Simulation summary

## Cu3Au-type TiZn₃
SevenNet-l3i5 (machine-learned potential) results
longitudinal speed of sound in a polycrystal: 4.720 km/s
transverse speed of sound in a polycrystal: 2.330 km/s
elastic Debye temperature: 314.9 K

## Ca₃ZnS₄ [#221]
SevenNet-0 (machine-learned potential) results
longitudinal speed of sound in a polycrystal: 5.994 km/s
transverse speed of sound in a polycrystal: 3.274 km/s
elastic Debye temperature: 388.4 K

## NaBi₂ [#227]
PET-OMAD-S (machine-learned potential) results
longitudinal speed of sound in a polycrystal: 2.467 km/s
transverse speed of sound in a polycrystal: 1.050 km/s
elastic Debye temperature: 110.0 K

## Al₄P₃As [#8]
r2SCAN+D3(BJ) results
longitudinal speed of sound in a polycrystal: 7.533 km/s
transverse speed of sound in a polycrystal: 4.271 km/s
elastic Debye temperature: 513.7 K

## arsenolite (arsenic trioxide)
SevenNet-l3i5+D3(BJ) (machine-learned potential) results
longitudinal speed of sound in a polycrystal: 2.471 km/s
transverse speed of sound in a polycrystal: 1.554 km/s
elastic Debye temperature: 198.7 K
experiment: As2O3 (phase not stated): Debye temperature = 140 K (calorimetric)

## palladium sulfide (PdS) [#186]
GGA-PBE results
longitudinal speed of sound in a polycrystal: 3.939 km/s
transverse speed of sound in a polycrystal: 1.105 km/s
elastic Debye temperature: 139.3 K

## CdSnO3 [R3c]
GGA-PBEsol results
longitudinal speed of sound in a polycrystal: 5.903 km/s
transverse speed of sound in a polycrystal: 3.109 km/s
elastic Debye temperature: 446.0 K
experiment: CdSnO3 (perovskite structure, Pnma): longitudinal speed of sound = 6.33 km/s (polycrystal), transverse speed of sound = 3.38 km/s (polycrystal)

## B2 nickel monoaluminide [#221]
MACE-MPA-0 (machine-learned potential) results
longitudinal speed of sound in a polycrystal: 6.678 km/s
transverse speed of sound in a polycrystal: 3.437 km/s
elastic Debye temperature: 500.5 K

## TaIr3 [Pm-3m], on the lattice of FeIr3
PET-OMat-S (machine-learned potential) results
longitudinal speed of sound in a polycrystal: 6.008 km/s
transverse speed of sound in a polycrystal: 3.417 km/s
elastic Debye temperature: 470.2 K

## magnesium germanide (Mg₂Ge) [#225], lattice parameters set to Mg₂Sn values
PET-MAD-S 1.6+D3(BJ) (machine-learned potential) results
longitudinal speed of sound in a polycrystal: 4.997 km/s
transverse speed of sound in a polycrystal: 3.314 km/s
elastic Debye temperature: 368.5 K
experiment: unstrained Mg2Ge (Fm-3m): Debye temperature = 363 K